First-principles data

crystal & symmetry & case & theory & remark & result \\
\hline
wurtzite GaN & P63mc & Fe on Ga's site next to O on N's site, charge 0, spin 2, about Cs symmetry, nucleus: Ga with 4 N at 1.92 to 1.96 Å, 3.12 Å from the atom with the most spin, mean of 2 alike & PBEsol on HSE06 geometries & the isotropic part lacks core polarization & isotropic hyperfine parameter a(⁶⁹Ga) 12.9 MHz; b(⁶⁹Ga) (axial hf term, A∥ = a + 2b) 1.05 MHz \\
pyridine adsorbed on fluorinated anatase TiO2(001), with 4.7 terminal F per nm² & - & coverage 0.78 per nm², intact & r2SCAN+rVV10 & the real surface's reconstruction is left out & sum of the net atomic Bader charges over the adsorbate 0.17 e; vacuum-level change caused by the adsorbate -1.48 eV \\